Simulation summary

DFT-r2SCAN gives barium bismuth titanate (BaBi4Ti4O15) (#1) a theoretical band gap of 2.66 eV. Experiment gives BaBi4Ti4O15 (orthorhombic Aurivillius, Cmc21) an optical gap of 3.2 eV (direct, UV-vis absorption).
DFT-r2SCAN predicts that Tb2BaS4 (#62) (remark: 4f levels left out) has a theoretical band gap of 2.10 eV.
DFT-HSE06 predicts that dysprosium orthogallate (DyGaO3) (#185) (remark: 4f levels left out) has a theoretical band gap of 4.69 eV.
DFT-HSE06 gives CsCdZn3Ga3Al2Te3Se9 (P1) a theoretical band gap of 2.58 eV.
DFT-HSE06 gives Ga2ZrSe4 (P-6m2) a theoretical band gap of 0.00 eV.
DFT-HSE06 gives GeSi3 (R-3m) a theoretical band gap of 1.05 eV.
DFT-HSE06 predicts that GaZnMgS3Cl (#7) has a theoretical band gap of 2.65 eV.
DFT-HSE06 predicts that Nb20ScGdLi2O32 (#1) has a theoretical band gap of 1.07 eV.
DFT-HSE06 gives Ta4InS8 (#160) a theoretical band gap of 0.59 eV.
DFT-HSE06 predicts that NbCsTeO6 (#149) has a theoretical band gap of 3.54 eV.
r2SCAN+rVV10 predicts that SrTh2GeBiSb (#156) has a theoretical band gap of 0.00 eV.
r2SCAN+rVV10 gives Mg6Sb2Te3 (#44) a theoretical band gap of 1.38 eV.
r2SCAN+U+rVV10 gives Ni4Re2O11 (P321) a theoretical band gap of 1.74 eV.
DFT-HSE06 gives ordered Rb0.5K0.5GaO2 (#82) a theoretical band gap of 4.81 eV.
HSEsol predicts that K3BiCl6 (P21/c) (no spin) has a theoretical band gap of 4.90 eV.
DFT-HSE06 predicts that AlYI6 (#2) has a theoretical band gap of 2.55 eV.
HSEsol gives Zn16Ge15Sb32Po (P-4) a theoretical band gap of 0.18 eV.
DFT-HSE06 gives NaPtSc6I12 (R-3) a theoretical band gap of 0.66 eV.
DFT-HSE06 gives Mg2SiSe4 (#82) a theoretical band gap of 3.24 eV.
DFT-HSE06 gives ordered Ba0.2Sr0.8O (#166) a theoretical band gap of 4.32 eV.
r2SCAN+rVV10 gives Cd7Sb2Te4 (#137) a theoretical band gap of 0.27 eV.
DFT-HSE06 gives Au2BaO2 (#141) a theoretical band gap of 2.62 eV.
DFT-HSE06 gives ordered CuGaW1.5Mo0.5O8 (#1) a theoretical band gap of 4.26 eV.
DD-r2SCANH gives wadeite-type potassium tetrasilicate a theoretical band gap of 9.02 eV.